When CuNi5Ge2 in No. 166 is calculated with PET-OMat-S (machine-learned potential), the ΔHf is -0.20 eV/atom.